cubic Y$_2$O$_3$, selenium dopant on an oxygen site / hybrid DFT (HSE06) (remark: this charge state isn't settled) / nearest-neighbour distance d$_{NN}$ of Se (neighbour: Y), charge 0 2.55 Å / off-centre displacement of the Se atom at charge 0 0.51 Å / nearest-neighbour distance d$_{NN}$ of Se (neighbour: Y), charge -1 2.55 Å / off-centre displacement of the Se atom at charge -1 0.50 Å